Relaxed structures from a DFT study of these cases:
- tetrakis(dimethylamido)hafnium adsorbed on a full inhibitor layer of butanethiol (bound by BuSH → C4H9S* + ½ H2; 5.3 per nm²) on W(110), with half a layer of O in threefold hollows (2×1)
- the reaction Hf(NMe2)4 → C8H23HfN4* + H* (by C-H scission, on the surface's metal atoms; Hf(NMe2)4 = tetrakis(dimethylamido)hafnium) at a full inhibitor layer of butanethiol (bound by BuSH → C4H9S* + ½ H2; 5.3 per nm²) on W(110), with half a layer of O in threefold hollows (2×1)
- the reaction [C4H9S]* + Hf(NMe2)4 → NMe2* + [C4H9S]Hf(NMe2)3 (Hf(NMe2)4 = tetrakis(dimethylamido)hafnium) at a full inhibitor layer of butanethiol (bound by BuSH → C4H9S* + ½ H2; 5.3 per nm²) on W(110), with half a layer of O in threefold hollows (2×1)
- the reaction Hf(NMe2)4 → Hf(NMe2)3* + NMe2* (Hf(NMe2)4 = tetrakis(dimethylamido)hafnium) at a full inhibitor layer of butanethiol (bound by BuSH → C4H9S* + ½ H2; 5.3 per nm²) on W(110), with half a layer of O in threefold hollows (2×1)
- tetrakis(dimethylamido)hafnium adsorbed on a full inhibitor layer of butanethiol (bound by BuSH → C4H9S* + ½ H2; 5.3 per nm²), less one molecule per cell, on W(110), with half a layer of O in threefold hollows (2×1)
- the reaction Hf(NMe2)4 → C8H23HfN4* + H* (by C-H scission, on the surface's metal atoms; Hf(NMe2)4 = tetrakis(dimethylamido)hafnium) at a full inhibitor layer of butanethiol (bound by BuSH → C4H9S* + ½ H2; 5.3 per nm²), less one molecule per cell, on W(110), with half a layer of O in threefold hollows (2×1)
- the reaction Hf(NMe2)4 → Hf(NMe2)3* + NMe2* (Hf(NMe2)4 = tetrakis(dimethylamido)hafnium) at a full inhibitor layer of butanethiol (bound by BuSH → C4H9S* + ½ H2; 5.3 per nm²), less one molecule per cell, on W(110), with half a layer of O in threefold hollows (2×1)
- the reaction [C4H9S]* + Hf(NMe2)4 → NMe2* + [C4H9S]Hf(NMe2)3 (Hf(NMe2)4 = tetrakis(dimethylamido)hafnium) at a full inhibitor layer of butanethiol (bound by BuSH → C4H9S* + ½ H2; 5.3 per nm²), less one molecule per cell, on W(110), with half a layer of O in threefold hollows (2×1)

They can include metastable forms and reference structures, such as a clean host or a free molecule. Learned potentials proposed many of the starting structures, and made any amorphous part.

A slab (C40H96HfN4O12S8W96, net moment 0.6 μB), relaxed in r2SCAN+rVV10 with the first 48 atoms held:
257
Lattice="13.7798 0 0 -3.9889 12.308 0 0 0 32.5" pbc="T T F"
W 4.714 0.513 6
W 11.604 0.513 6
W 0.363 1.538 6
W 7.253 1.538 6
W 2.901 2.564 6
W 9.791 2.564 6
W 5.439 3.59 6
W 12.329 3.59 6
W 1.088 4.615 6
W 7.978 4.615 6
W 3.626 5.641 6
W 10.516 5.641 6
W -0.725 6.667 6
W 6.165 6.667 6
W 1.813 7.692 6
W 8.703 7.692 6
W -2.538 8.718 6
W 4.351 8.718 6
W 0 9.744 6
W 6.89 9.744 6
W 2.538 10.77 6
W 9.428 10.77 6
W -1.813 11.795 6
W 5.077 11.795 6
W 0 0 8.235
W 6.89 0 8.235
W 2.538 1.026 8.235
W 9.428 1.026 8.235
W 5.077 2.051 8.235
W 11.967 2.051 8.235
W 0.725 3.077 8.235
W 7.615 3.077 8.235
W 3.264 4.103 8.235
W 10.154 4.103 8.235
W -1.088 5.128 8.235
W 5.802 5.128 8.235
W 1.45 6.154 8.235
W 8.34 6.154 8.235
W 3.989 7.18 8.235
W 10.879 7.18 8.235
W -0.363 8.205 8.235
W 6.527 8.205 8.235
W 2.176 9.231 8.235
W 9.066 9.231 8.235
W -2.176 10.257 8.235
W 4.714 10.257 8.235
W 0.363 11.282 8.235
W 7.253 11.282 8.235
W 1.073 4.627 10.449
W 4.335 8.735 10.446
W 4.716 0.519 10.475
W 11.597 0.53 10.456
W 0.339 1.557 10.48
W 7.233 1.553 10.515
W 2.902 2.569 10.457
W 9.797 2.564 10.468
W 5.428 3.6 10.503
W 12.318 3.596 10.476
W 7.983 4.626 10.481
W 3.607 5.667 10.459
W 10.5 5.655 10.506
W -0.722 6.671 10.459
W 6.172 6.675 10.459
W 1.799 7.696 10.48
W 8.687 7.702 10.506
W -2.546 8.723 10.451
W -0.011 9.744 10.511
W 6.873 9.772 10.461
W 2.542 10.77 10.466
W 9.421 10.778 10.453
W -1.827 11.799 10.499
W 5.063 11.804 10.476
W 2.488 0.941 12.637
W 0.728 3.037 12.646
W 5.751 5.043 12.637
W 3.995 7.148 12.627
W 7.262 11.224 12.634
W 6.819 0.056 12.688
W 11.9 2.065 12.747
W 7.634 3.07 12.708
W 3.102 4.133 12.685
W 10.109 4.165 12.683
W -1.033 5.141 12.749
W 1.375 6.182 12.717
W 10.869 7.144 12.677
W 6.376 8.24 12.687
W -0.489 8.276 12.677
W 9.027 9.142 12.653
W -2.32 10.284 12.749
W 4.628 10.269 12.723
W 0.387 11.27 12.7
W 9.644 12.297 12.719
W 9.505 1.024 12.751
W 2.203 9.227 12.763
W 4.894 2.078 12.865
W 8.173 6.186 12.877
O 0.923 1.39 13.848
O 7.869 1.358 13.847
O 4.181 5.515 13.819
H -1.901 8.65 13.832
O -1.197 11.621 13.839
O -0.792 3.395 13.888
O 6.044 3.446 13.887
O 11.125 5.48 13.882
O 2.465 7.473 13.869
O 9.372 7.567 13.939
O 0.526 9.537 13.877
O 7.456 9.607 13.853
O 5.716 11.563 13.858
S 5.384 0.411 14.624
S 8.653 4.465 14.573
S 6.583 6.883 14.685
S 10.062 10.845 14.746
S 10.643 1.859 14.839
S 3.333 2.845 14.75
S 0.024 6.181 14.753
S 3.318 10.178 14.783
H 7.521 11.936 15.347
H 1.048 4.08 15.377
H 4.241 8.022 15.425
H 1.426 0.383 15.786
C 11.251 0.508 15.933
H 7.42 0.696 15.871
H 5.269 3.785 15.886
H 3.879 4.848 15.931
C 0.648 4.915 15.951
H 8.387 7.838 16.026
C 3.884 8.898 15.967
H -1.672 11.183 15.983
C 6.38 0.913 16.099
H 6.268 1.999 16.14
C 4.195 3.814 16.071
H 10.492 4.583 16.114
C 7.303 7.784 16.13
H 6.916 8.803 16.058
C -2.661 11.636 16.052
H -1.335 4.211 16.219
C 9.432 4.81 16.213
H 9.312 5.887 16.346
H 1.872 8.244 16.29
H 12.169 0.892 16.384
H 1.474 5.381 16.494
H -0.792 8.915 16.506
H 4.727 9.337 16.51
H 5.35 12.028 16.457
H -2.182 7.026 16.633
H 0.217 2.42 16.94
C -0.476 4.446 16.854
C 2.742 8.528 16.893
C 10.194 0.175 16.971
H 8.974 2.942 17.144
H 7.662 4.096 17.212
H 3.436 6.537 17.163
H 5.786 6.74 17.232
C 8.751 4.002 17.301
C 5.932 0.248 17.383
H 9.826 1.097 17.438
C 3.811 3.278 17.435
C 6.822 7.062 17.379
H 10.421 8.112 17.397
C -3.252 11.453 17.434
H 2.24 11.502 17.368
H 4.841 0.267 17.484
H 4.071 2.217 17.514
H -0.782 5.245 17.542
H 7.395 6.144 17.519
H 2.448 9.397 17.496
H 9.524 11.884 17.485
C -0.115 3.194 17.644
H 2.723 3.329 17.555
C 11.242 7.412 17.595
C -0.666 8.847 17.584
H 7.084 10.626 17.606
H -3.361 10.386 17.665
H 11.625 2.491 17.821
C 3.147 7.38 17.799
H 0.15 9.385 18.051
C 6.712 11.549 18.063
H 1.162 6.626 18.243
H 10.855 6.573 18.176
H 1.707 0.875 18.275
H 0.736 3.397 18.306
N -1.455 8.077 18.327
H 7.666 1.018 18.375
H 5.569 4.013 18.441
H 4.045 7.663 18.361
H -1.344 11.707 18.386
H 6.247 2.018 18.537
C 12.486 2.69 18.464
H 4.223 5.114 18.472
H 6.215 8.766 18.513
C -2.36 12.11 18.485
C 6.587 0.979 18.551
C 4.481 4.057 18.563
C 6.895 7.92 18.633
H 4.757 10.788 18.627
H 7.572 12.008 18.563
C 9.19 4.435 18.699
H 7.897 8.353 18.728
H 10.28 4.377 18.773
H 8.931 5.492 18.841
C 2.065 6.947 18.771
H 12.726 1.772 19.005
C 5.636 11.243 19.096
H 12.175 3.44 19.195
H 2.408 6.116 19.394
H 1.784 7.767 19.437
H 5.303 12.16 19.59
H 8.857 2.556 19.727
H 7.459 3.63 19.731
C 8.55 3.602 19.801
H 5.53 6.707 19.801
C 6.312 0.37 19.914
C 4.085 3.548 19.942
C 6.526 7.149 19.895
H 5.994 10.562 19.872
C -2.868 11.883 19.901
H 9.641 7.556 20.047
H 2.773 11.687 19.999
H -3.877 12.285 20.028
H 5.238 0.268 20.088
H 4.358 2.497 20.067
H 3.002 3.623 20.086
H 7.224 6.329 20.083
H -2.91 10.813 20.125
H 1.297 10.103 20.202
H -0.464 10.259 20.251
H -0.142 4.13 20.502
Hf -1.293 7.743 20.463
H 1.763 0.05 20.648
H 0.7 5.676 20.57
H 9.028 9.128 20.574
H 6.722 0.99 20.716
H 4.57 4.117 20.738
H 8.827 3.963 20.793
H 6.522 7.795 20.776
C 0.416 9.966 20.844
C 9.585 8.238 20.905
C -0.091 5.085 21.039
N -1.358 5.798 21.013
H 11.213 4.075 21.194
N 0.299 8.6 21.318
N 10.906 8.58 21.386
H 10.431 5.6 21.64
H 2.362 8.28 21.639
C 11.374 5.051 21.672
H 8.985 7.738 21.679
H 0.488 10.686 21.672
H 0.223 4.867 22.071
C 1.398 8.206 22.165
H 10.29 10.365 22.332
H 1.273 7.176 22.499
C -2.927 9.446 22.544
H 11.619 4.86 22.727
H -1.92 9.725 22.857
H 1.462 8.848 23.054
H 10.358 8.947 23.39
